Calculations on HfCl4 adsorbed on a full inhibitor layer of phenylphosphonic acid (bound by PhPO3H2 + OH* → PC6H5O3* + H* + H2O; 3.3 per nm²), less one molecule per cell, on non-crystalline HfO2 with 6.7 surface OH groups per square nanometer (1.19 nm² cell) with r²SCAN+rVV10 (remark: not checked against measurements; includes a rearrangement of the surface; one patch of a glass that a learned potential made) yield a molecular adsorption energy (negative if bound) of -1.55 eV.